Calculations on the (311) surface of W in Pm-3n (3.6 Å film) with hybrid DFT (HSE06) yield a density of states within about 0.2 eV of the Fermi energy of 0.776 states/eV per atom.

With PET-OMat-S+D3(BJ) (machine-learned potential), we obtain for MgAl2Se2Te2 in C2 an average volume per atom of 28.1 Å^3/atom.

With DFT (r2SCAN), we obtain for BaSrPd2Pb6 in Amm2 a ρ of 9.408 g/cm³, a mean nearest-neighbor separation of 2.925 angstrom, an a-axis lattice constant of 7.172 angstrom, a b of 7.185 angstrom, a lattice constant c of 11.52 angstrom and a mean nearest-neighbour (NN) distance of strontium for a coordination number of 17 of 3.851 angstrom.

Calculations on rhenium at the cobalt position (Re_Co) in TaCo2 in Fd-3m (1 in 16) with SevenNet-l3i5 (machine-learned potential) yield a substitution energy of -0.07 eV.

With DFT (PBEsol), we obtain for a neutral Al-on-Si antisite in ScAl2Si in I-4m2 (36-atom cell) a density of states within about 0.4 eV of the Fermi energy of 0.377 states/eV per atom.

Calculations on SrYLuF8 in C2 with hybrid DFT (HSE06) yield a median photon energy of the optical transitions of 15.24 eV and an E_mix (ref. SrY2F8 and SrLu2F8, both C2/m) of 0.228 meV per atom.

With MS-B86bl, we obtain for a (100) surface slab of Y2Ge3N4O3 (about 8 Å thick (on the ordered crystal's own axes), with P for the outermost N) an EA of 5.02 eV.

Calculations on a neutral indium vacancy (V_In) in Rh2PtIn in I4/mmm (32-atom cell, from the pure elements) with r2SCAN+SOC yield an E_f of 2.86 eV.

Calculations on a neutral Si interstitial in Sr3Pd3Si in P-1 (28-atom cell) with r2SCAN+D3(BJ)-ATM yield a density of states within about 0.4 eV of the Fermi energy of 0.458 states/eV per atom.

With hybrid DFT (HSE06), we obtain for Ta3W(0001) in R-3m (5.6 Å film) a density of states within about 0.2 eV of the Fermi energy of 0.774 states/eV per atom.

With DFT (PBEsol), we obtain for SrMg3ZnO5 in Cm an electron effective mass of 0.33 m_e.

With AM05, we obtain for MnNiF6 in R-3 a max. atomic spin moment ms of 2.435 μB.

With DFT (LDA), we obtain for neutral antisite gallium on the phosphorus sublattice (Ga_P) (next to 4 Ga) in InGa2Al3P6 in P3m1 (48-atom cell, from the pure elements) (remark: doubtful: it includes the strain energy of another functional's geometry) an E_f of 2.03 eV.

With r2SCAN+D3(BJ), we obtain for a neutral tellurium vacancy (V_Te) in TiTe in P4/nmm (32-atom cell) an average outward displacement of the defect's nearest neighbors of -0.029 angstrom and a maximum host-atom displacement of 0.110 angstrom.

Calculations on MnAuO3(100) in P2_1/m (13.3 Å film) with DFT (r2SCAN) (remark: not the ground state) yield a workfunction of 5.60 eV.

With DFT (PBEsol), we obtain for Ta2AuAl(110) in P4mm (6.0 Å film) (remark: doubtful) a density of states within about 0.2 eV of the Fermi energy of 0.697 states/eV per atom.

Calculations on copper at the silver position (Cu_Ag) (site 2 of 2) in BaAg2SnS3Se in P1 (1 in 8) with r2SCAN+rVV10 yield a computed largest gap near EF of 0.762 eV and a computed gap between the highest occupied and lowest unoccupied levels of 0.762 eV.

Calculations on Ti2CF2 in P-3m1 with rev-vdW-DF2 yield a density of states within about 0.4 eV of the Fermi energy of 0.353 states/eV per atom.

With hybrid DFT (HSE06), we obtain for KCdBiCl6 in P312 a computed largest gap near EF of 4.956 eV and a computed gap between the highest occupied and lowest unoccupied levels of 4.956 eV.

Calculations on β-MoGe2 in I4/mmm with mBEEF yield a density of states within about 0.4 eV of the Fermi energy of 0.198 states/eV per atom.

Calculations on Au in R-3m with DFT (r2SCAN) yield a density of states within about 0.4 eV of the Fermi energy of 0.260 states/eV per atom.

Calculations on the (111) surface of Sc6In2N in Fm-3m (15.4 Å film) with DFT (LDA) (remark: doubtful: it includes the strain energy of another functional's geometry) yield a surface energy of 1.45 J/m^2.

Calculations on CaPdAlSi2 in I-4m2 with hybrid DFT (HSE06) (remark: doubtful: it includes the strain energy of another functional's geometry) yield an E_form of -0.68 eV per atom.

With hybrid DFT (HSE06), we obtain for a sheet of SrPb2O2Cl2 in C2/m (1 layer) (remark: doubtful) a harmonic mean of the directional hole effective masses of 6.739 m_e.